Computed values

Crystal; Space group; Method; Remark; Result
In2Se3-oct on SnS2; -; r²SCAN+rVV10 with HSE06 band edges; -; conduction band offset ΔE_c (positive if lower in the bottom layer) -0.462 eV
cubic GaP(110)/orthorhombic Au2O3(010) interface; -; r²SCAN+rVV10; -; "work of separation 3.02 J/m^2; d_min (film–substrate) 1.91 Å; dipole potential step across the interface -0.620 eV"
film of cubic Mo(110) on rhombohedral InSe(0001); -; r²SCAN+rVV10 with HSE06 band edges; this method failed a lab check: a barrier's change between two metals on one substrate; "barrier height Φ_Bn 0.745 eV; barrier height Φ_Bp 0.379 eV"
monolayer phosphorene on TaN(110); -; r²SCAN+rVV10; the sheet didn't stay whole; "unrelaxed separation energy per unit area 2.60 J/m^2; vertical distance between the monolayer and the surface 2.41 Å; contact work function 4.35 eV; vacuum level shift on adding the 2D layer 0.203 eV"
film of cubic Cu(100) on orthorhombic La3TaO7(100); -; r²SCAN+rVV10 with HSE06 band edges; this method failed a lab check: a barrier's change between two metals on one substrate; "barrier height Φ_Bn 2.86 eV; barrier height Φ_Bp 2.07 eV"
orthorhombic SiS2(100)/cubic InSb(111)A heterojunction; -; r²SCAN+rVV10 with HSE06 band edges; -; "valence band offset ΔE_v (positive if lower in the substrate) -2.78 eV; conduction band offset ΔE_c (positive if lower in the substrate) 1.01 eV"
In0.1875Al0.8125As0.6875P0.3125/AlAs on GaAs0.625P0.375(001); -; HSE06 + SOC; -; "conduction band offset ΔE_c (positive if lower in the first layer) -0.0161 eV; valence band offset ΔE_v (positive if lower in the second layer) 0.0109 eV; calculated bandgap of the first layer 1.85 eV; calculated bandgap of the second layer 1.84 eV"
ZnTe(110) with a TiB2 overlayer; -; r²SCAN; -; interface energy 2.20 J/m^2
Au(001) on ZrO2-terminated BaZrO3(001); -; r²SCAN+rVV10; -; interface distance d_int 2.46 Å
Ru(0001) on LaInO3(100); -; r²SCAN+rVV10; -; interface distance d_int 1.48 Å
Im-3m Na(110) on R-3c FeBO3(10-14); -; r²SCAN+rVV10; -; "d_min (film–substrate) 2.15 Å; dipole potential step across the interface -2.86 eV"
film of cubic YZn(100) on cubic BaTe(100); -; r²SCAN+rVV10 with HSE06 band edges; this method failed a lab check: a barrier's change between two metals on one substrate; "barrier height Φ_Bn 0.0453 eV; barrier height Φ_Bp 2.00 eV"
cubic Si(100)/tetragonal BaSe3(001) heterojunction; -; r²SCAN+rVV10 with HSE06 band edges; -; "valence band offset ΔE_v (positive if lower in the substrate) 1.31 eV; conduction band offset ΔE_c (positive if lower in the substrate) 0.568 eV"
P41212 TeO2(100) on R-3c InBO3(10-14); -; r²SCAN+rVV10; -; "work of separation 0.756 J/m^2; d_min (film–substrate) 2.17 Å; dipole potential step across the interface -1.20 eV"
PtTc deposited on amorphous HfO2; -; r²SCAN; "a learned potential made the glass; this method failed a lab check: effective work function on HfO₂"; eWF 4.60 eV
Co-Ga-Al compound CoGa2Al6; P-62m; r²SCAN; -; E_f -0.12 eV/atom